Y4Ir3Ga in #25 by r2SCAN -> imaginary part of the interband dielectric function at 0.5 eV 56, imaginary part of the interband dielectric function at 0.75 eV 56, imaginary part of the interband dielectric function at 1 eV 40, imaginary part of the interband dielectric function at 1.25 eV 38, imaginary part of the interband dielectric function at 1.5 eV 32, imaginary part of the interband dielectric function at 2 eV 22
Np6PuN12 in #148 by r2SCAN -> resistivity–mean free path product along the worst axis 113 ×10⁻¹⁶ Ω m², spin polarisation of the current 100 %
Na3Ca2AmO6 in #12 by r2SCAN -> NN Am–O separation 2.14 angstrom, NN Ca–O separation 2.35 angstrom, NN Na–O separation 2.43 angstrom
Cu11Zn in P2/m by r2SCAN -> plasma energy 8.46 eV, rms electron group velocity at E_F 10.6 ×10⁵ m/s, product of resistivity and mean free path 7.50 ×10⁻¹⁶ Ω m², smallest principal plasma frequency 8.14 eV, ħω_p (max) 8.83 eV, ρλ product along the best axis 6.98 ×10⁻¹⁶ Ω m²
YAl3O6 in C2/c by r2SCAN -> C11 304 GPa, C12 112 GPa, C13 112 GPa, C22 275 GPa, C23 103 GPa, C33 313 GPa
SrPd2Sb2 in #11 by r2SCAN -> spectral width of the hyperbolic regime 0.00 eV, average imaginary part of the interband relative permittivity (800–2500 nm) 35
AgInZrSe3 in #11 by r2SCAN+rVV10 -> V_zz(Zr) -4.05 ×10²¹ V/m², zirconium electric field gradient (EFG) asymmetry parameter 0.59, absolute value of eQV_zz/h at the zirconium nucleus 17.2 MHz, maximum zirconium nuclear quadrupole resonance (NQR) frequency 4.88 MHz
Y2Mg3Cu9 in #21 by r2SCAN -> mean Y Bader volume 15.4 Å³, mean Mg Bader volume 5.9 Å³, mean Cu Bader volume 18.9 Å³
C20H34N4O4S2 in #2 by r2SCAN+rVV10 -> energy above the hull (EAH) 118 meV per atom, atomization energy per atom 4.49 eV per atom, D_calc 1.36 g/cc
TiZn7 in #166 by r2SCAN -> resistivity–mean free path product along the worst axis 21.6 ×10⁻¹⁶ Ω m²
PTeSe3 in #14 by r2SCAN+rVV10 -> V_zz(P) -2.12 ×10²¹ V/m², phosphorus electric field gradient (EFG) asymmetry parameter 0.66, V_zz(Te) -116 ×10²¹ V/m², tellurium electric field gradient (EFG) asymmetry parameter 0.19
NbV2Pt8 in #12 by r2SCAN -> net spin moment 0.00 μB per atom
ZnNiP2O7 in #2 by r2SCAN+U -> O 2p electron count per atom (filled states) 5.1, normalized first moment of the occupied O 2p projected density of states about the VBM -3.35 eV
C13H23ClO in #4 by r2SCAN+rVV10 -> ΔE_f -0.22 eV per atom
Zn2Ga10Sn in #69 by r2SCAN -> shortest Ga–Ga distance 2.52 angstrom, shortest Zn–Zn distance 2.52 angstrom, NN Zn–Sn separation 3.20 angstrom
Na2PbPuTe4 in #10 by HSE06 (remark: HSE06 closes the semilocal gap, though in our runs on magnetic salts it nearly always widened so narrow a gap, so its electrons may have settled in another state) -> theoretical VBM–CBM gap 0.00 eV
La2Ni3IrGe4 in #115 by r2SCAN -> net spin moment 0.06 μB per atom
Cs3NaSi4 in Cmcm by HSE06 -> theoretical lowest direct bandgap 2.01 eV, theoretical band gap with SOC 1.84 eV
Sr2IrGa7 in P-4m2 by r2SCAN -> mean Bader effective charge Q_B of Sr 1.37 e, mean Bader effective charge Q_B of Ir -1.24 e, mean Bader effective charge Q_B of Ga -0.21 e
YCr2C2 in #70 by r2SCAN -> mean Bader effective charge Q_B of Y 1.69 e, mean Bader effective charge Q_B of Cr 0.93 e, mean Bader effective charge Q_B of C -1.77 e
C12H8MnN4S2 in #15 by r2SCAN+rVV10 -> Mn 3d electron count per atom (filled states) 5.2, normalized first moment of the occupied Mn 3d projected density of states about the VBM -2.17 eV, C 2p electron count per atom (filled states) 2.5, normalized first moment of the occupied C 2p projected density of states about the VBM -5.72 eV, N 2p electron count per atom (filled states) 3.6, normalized first moment of the occupied N 2p projected density of states about the VBM -4.93 eV
Sr2TaNb4O9 in #123 by r2SCAN -> Sr-4d N(E_F) per eV per Sr atom 0.020, Ta-5d N(E_F) per eV per Ta atom 0.38, Nb-4d N(E_F) per eV per Nb atom 0.37, O-2p N(E_F) per eV per O atom 0.027
ZnMoTeO6 in #18 by r2SCAN+rVV10 shifted to the HSE06 gap -> direct-transition absorption onset at α = 1 × 10⁴ cm⁻¹ 4.26 eV, theoretical onset–gap separation (E_onset − E_gap) 0.12 eV, direct-transition absorption onset at α = 10 × 10⁴ cm⁻¹ 4.38 eV, direct contribution to the absorption coefficient at 589 nm 0.00 per μm, photovoltaic efficiency limit of a 0.5 μm film from direct optical transitions 0.0 %
Sr3Pd4Si2 in #12 by r2SCAN -> reflectivity for light of wavelength 450 nm 42 %, reflectivity for light of wavelength 550 nm 49 %, reflectivity for light of wavelength 633 nm 52 %, reflectivity for light of wavelength 650 nm 54 %
Y3RhIn2Al3 in P-62m by r2SCAN -> real permittivity ε′ at 633 nm 2.0, imaginary part of the dielectric constant at a wavelength of 633 nm 22
AgInTe2 in P-4m2 by r2SCAN+rVV10 -> V_zz(Te) -29.0 ×10²¹ V/m², tellurium electric field gradient (EFG) asymmetry parameter 0.63
La4GaSiN in #63 by r2SCAN -> NN La–N separation 2.47 angstrom, NN La–Si separation 2.99 angstrom, NN La–Ga separation 3.16 angstrom
Mg2ScNbO6 in R3 by r2SCAN -> energy separation between the two highest valence bands 0.00 eV
ZrTeSeS in #11 by r2SCAN+rVV10 -> real permittivity ε′ at 633 nm 6.2, imaginary part of the dielectric constant at a wavelength of 633 nm 12
La2Pt4Zn3Sn in P-4m2 by r2SCAN (remark: elastically unstable) -> C11 121 GPa, C12 91.0 GPa, C13 120 GPa, C33 152 GPa, C44 25.7 GPa, C66 -7.6 GPa
Sr2UVS6 in #2 by r2SCAN shifted to the HSE06 gap -> refractive index (589 nm, 22° from c) 3.14, n(589 nm) at 60° from the b axis 3.28, real part of the refractive index at 589 nm with the electric field 23° off the a axis 3.70
VMoSb4 in Cm by r2SCAN -> NN V–Sb separation 2.73 angstrom, NN Mo–Sb separation 2.76 angstrom